Simulation summary

Task: estimate the rev-vdW-DF2 result for Al(CH3)Cl adsorbed on Mo(110) (remark: a pose with a barely broken bond is lower; some starts fell apart, so it may be short-lived).
Answer: shortest bond from adsorbate Al to surface Mo 2.71 Å, shortest bond from adsorbate C to surface Mo 2.43 Å, shortest bond from adsorbate H to surface Mo 2.17 Å, Al-C bond length within the adsorbate 2.09 Å, longest C-H bond length within the adsorbate 1.13 Å and Al-Cl bond length within the adsorbate 2.13 Å